{"compound": "ScO2", "space_group": "C2/m", "system": "(010) surface, 10.1 Å film", "method": "r²SCAN", "valence band maximum below the vacuum level [eV]": 4.9}